Calculated properties

monoclinic Ni$_5$AgCu$_4$Bi$_2$ (No. 8); r2SCAN; ρ 10.82 g/cm^3; average nearest-neighbor distance 2.537 Å; unit-cell parameter a 14.42 Å; b 4.333 Å; lattice parameter c 5.739 Å; conventional unit cell angle β 113.2 deg
Mg3Y4Ag (P4/mmm); r2SCAN; ρ 4.191 g/cm^3; average nearest-neighbor distance 3.231 Å; unit-cell parameter a 3.756 Å; lattice parameter c 15.06 Å; mean first-shell distance at the Y site 3.384 Å
orthorhombic MnSnPb (No. 46); PBEsol; ρ 10.32 g/cm^3; average nearest-neighbor distance 2.796 Å; unit-cell parameter a 5.455 Å; b 6.708 Å; lattice parameter c 6.696 Å; mean distance between the manganese site and the 10 closest atoms 2.824 Å
tetragonal Ta$_5$VAu$_2$ (No. 115); r2SCAN; ρ 16.23 g/cm^3; average nearest-neighbor distance 2.646 Å; unit-cell parameter a 5.186 Å; lattice parameter c 5.135 Å; mean distance between the gold site and the 12 closest atoms 2.890 Å
cubic TiCo$_4$Ir (No. 216); r2SCAN (remark: doubtful); ρ 10.87 g/cm^3; average nearest-neighbor distance 2.476 Å; unit-cell parameter a 6.624 Å; mean distance between the iridium site and the 16 closest atoms 2.777 Å
orthorhombic MgMnO$_3$ (No. 63); r2SCAN (remark: not the ground state); ρ 3.128 g/cm^3; average nearest-neighbor distance 1.806 Å; unit-cell parameter a 5.290 Å; b 9.727 Å; lattice parameter c 5.250 Å; mean first-shell distance at the Mn site 1.681 Å
Cd2Ru3O8 (C2/m); PBEsol; ρ 7.009 g/cm^3; average nearest-neighbor distance 2.010 Å; unit-cell parameter a 11.26 Å; b 5.651 Å; lattice parameter c 5.243 Å; conventional unit cell angle β 111.3 deg
cubic RaCaScNbO$_6$ (No. 216); HSE06; ρ 6.101 g/cm^3; average nearest-neighbor distance 2.174 Å; unit-cell parameter a 8.165 Å; mean distance between the niobium site and the 6 closest atoms 1.980 Å
cubic Y$_2$Ir$_6$B (No. 225), +1% biaxial strain parallel to (001); r2SCAN; ρ 15.97 g/cm^3; average nearest-neighbor distance 2.299 Å; shortest B–neighbor distance in the first coordination shell 2.112 Å; largest B–ligand distance in the first coordination shell 2.138 Å; lattice strain perpendicular to the (001) planes -0.866 %
trigonal MgCd$_2$Te$_3$ (No. 156); PBEsol; ρ 5.153 g/cm^3; average nearest-neighbor distance 2.799 Å; unit-cell parameter a 4.583 Å; lattice parameter c 11.20 Å; mean distance between the tellurium site and the 4 closest atoms 2.804 Å
monoclinic CuCdF$_5$ (No. 12); PBEsol; ρ 4.863 g/cm^3; average nearest-neighbor distance 1.923 Å; unit-cell parameter a 9.796 Å; b 3.783 Å; lattice parameter c 6.323 Å; conventional unit cell angle β 127.8 deg
VW4S6Se4 (P3m1); rVV10; ρ 7.327 g/cm^3; average nearest-neighbor distance 2.482 Å; unit-cell parameter a 3.303 Å; lattice parameter c 31.05 Å; mean distance between the tungsten site and the 6 closest atoms 2.505 Å
AlNi6Ga (P4/mmm); r2SCAN; ρ 8.453 g/cm^3; average nearest-neighbor distance 2.495 Å; unit-cell parameter a 3.532 Å; lattice parameter c 7.066 Å; mean distance between the aluminum site and the 12 closest atoms 2.495 Å
monoclinic Sr$_3$CuTiO$_6$ (No. 15); PBEsol; ρ 5.273 g/cm^3; average nearest-neighbor distance 2.104 Å; unit-cell parameter a 9.135 Å; b 9.731 Å; lattice parameter c 6.679 Å; conventional unit cell angle β 93.92 deg
hexagonal LiNbS$_2$ (No. 187); HSE06; ρ 4.255 g/cm^3; average nearest-neighbor distance 2.513 Å; unit-cell parameter a 3.331 Å; lattice parameter c 6.657 Å; mean distance between the lithium site and the 14 closest atoms 3.021 Å
cubic HfFe$_2$Al (No. 225), [110] axis strained uniaxially by -1%; PBEsol; ρ 10.04 g/cm^3; average nearest-neighbor distance 2.562 Å; shortest Hf–neighbor distance in the first coordination shell 2.565 Å; largest Hf–ligand distance in the first coordination shell 2.582 Å; mean lateral strain ε$_{lat}$ 0.273 %
monoclinic Li$_5$HF$_4$ (No. 12); r2SCAN; ρ 2.347 g/cm^3; average nearest-neighbor distance 1.983 Å; unit-cell parameter a 9.352 Å; b 2.814 Å; lattice parameter c 6.905 Å; conventional unit cell angle β 119.6 deg
Sb3InTe6 (R-3m), R-3m order with 17% unlike pairs; r2SCAN+D3(BJ); ρ 6.388 g/cm^3; average nearest-neighbor distance 3.004 Å; unit-cell parameter a 4.278 Å; lattice parameter c 122.6 Å
triclinic Ge$_2$Bi$_2$Te$_5$ (No. 1), P1-ordered, unlike-pair fraction 61%; HSE06; ρ 6.697 g/cm^3; average nearest-neighbor distance 2.836 Å; unit-cell parameter a 7.618 Å; b 7.678 Å; lattice parameter c 11.48 Å; vs observed: Ge2Bi2Te5 (trigonal, P-3m1): density = 7.28 g/cm³ (87 K, from X-ray cell)
tetragonal Pd$_{12}$AuSn$_3$ (No. 123); PBEsol; ρ 12.21 g/cm^3; average nearest-neighbor distance 2.783 Å; unit-cell parameter a 3.968 Å; lattice parameter c 15.80 Å; mean distance between the gold site and the 12 closest atoms 2.798 Å
hexagonal Ti$_3$Ru$_2$Tl$_3$ (No. 189); r2SCAN; ρ 10.97 g/cm^3; average nearest-neighbor distance 2.757 Å; unit-cell parameter a 7.366 Å; lattice parameter c 3.088 Å; mean distance between the thallium site and the 12 closest atoms 3.026 Å
hexagonal Hf$_6$Bi$_2$As (No. 189); r2SCAN; ρ 13.28 g/cm^3; average nearest-neighbor distance 2.809 Å; unit-cell parameter a 7.667 Å; lattice parameter c 3.840 Å; mean distance between the bismuth site and the 9 closest atoms 3.041 Å
orthorhombic Cu$_3$BrI$_2$ (No. 44); PBEsol; ρ 5.865 g/cm^3; average nearest-neighbor distance 2.487 Å; unit-cell parameter a 4.136 Å; b 12.38 Å; lattice parameter c 5.797 Å; mean distance between the copper site and the 4 closest atoms 2.525 Å
hexagonal TiCuAg (No. 191); r2SCAN; ρ 8.039 g/cm^3; average nearest-neighbor distance 2.513 Å; unit-cell parameter a 4.477 Å; lattice parameter c 10.44 Å; mean distance between the silver site and the 11 closest atoms 2.796 Å
trigonal Ba$_2$SrAl$_2$SnS$_9$ (No. 164); r2SCAN; ρ 4.006 g/cm^3; average nearest-neighbor distance 2.595 Å; unit-cell parameter a 6.855 Å; lattice parameter c 8.386 Å; mean distance between the sulfur site and the 2 closest atoms 2.424 Å
trigonal RbAgRuCl$_6$ (No. 149); r2SCAN; ρ 3.102 g/cm^3; average nearest-neighbor distance 2.481 Å; unit-cell parameter a 6.654 Å; lattice parameter c 7.080 Å; mean distance between the rubidium site and the 6 closest atoms 3.278 Å
orthorhombic CoPt$_2$Ni$_5$ (No. 65); PBEsol; ρ 13.22 g/cm^3; average nearest-neighbor distance 2.534 Å; unit-cell parameter a 5.097 Å; b 7.187 Å; lattice parameter c 5.093 Å; mean distance between the platinum site and the 12 closest atoms 2.545 Å
Rb2PdPtO4 (C2), C2 order; r2SCAN; ρ 5.174 g/cm^3; average nearest-neighbor distance 2.178 Å; unit-cell parameter a 12.91 Å; b 12.04 Å; lattice parameter c 7.661 Å; conventional unit cell angle β 119.8 deg
hexagonal Mo$_2$Fe$_3$Co (No. 194); PBEsol; ρ 9.877 g/cm^3; average nearest-neighbor distance 2.418 Å; unit-cell parameter a 4.604 Å; lattice parameter c 7.665 Å; mean distance between the molybdenum site and the 16 closest atoms 2.745 Å
triclinic InGa$_4$AsPSb$_3$ (No. 1); r2SCAN; ρ 5.364 g/cm^3; average nearest-neighbor distance 2.530 Å; unit-cell parameter a 4.234 Å; b 7.292 Å; lattice parameter c 9.497 Å; mean distance between the gallium site and the 4 closest atoms 2.555 Å
tetragonal IrRhZnAl (No. 131); r2SCAN; ρ 12.06 g/cm^3; average nearest-neighbor distance 2.588 Å
tetragonal Mg$_2$Nb$_2$Sc (No. 139); r2SCAN; ρ 4.644 g/cm^3; average nearest-neighbor distance 2.883 Å; unit-cell parameter a 2.883 Å; lattice parameter c 24.04 Å; mean distance between the niobium site and the 12 closest atoms 3.047 Å